Calculated properties

[a mean-field microkinetic model on RPBE//rev-vdW-DF2 (worse than guessing on published processes)] TiCl4/SiH4/H2 thermal ALD of TiSi2 on Si/Ti-terminated C54-TiSi2(131) (a < b < c axes), doses: 10 Pa for 2 s then 100 Pa for 10 s then 100 Pa for 10 s, with 5 s purges (remark: this model missed its lab check; some by-products' volatility is assumed; saturation is unsure, as dense layers rebuild the surface; self-limited growth; the amount may depend on the film's assumed reach): net Si growth per cycle at 400 °C = 0.76 atoms/nm², net Ti growth per cycle at 400 °C = 0.38 atoms/nm²